RS-DDH predicts that CdSiP2 in I-42d (-0.75% biaxial strain in the (001) plane) has a calculated electronic band gap of 2.01 eV. In experiments on unstrained CdSiP2 (I-42d), the band gap is 2.2 eV. ωB97X gives the barium scandium oxide Ba2Sc2O5 in Pbam (at 6 GPa) a calculated electronic band gap of 9.16 eV.